{"formula": "HgRh2IrLa2", "sg": "No. 12", "xc": "DFT (r2SCAN)", "theoretical energy band gap [eV]": 0.0}
{"formula": "Ga2La5(001) surface", "sg": "No. 15", "case": "4.3 Å film", "xc": "mBEEF", "theoretical energy band gap [eV]": 0.0}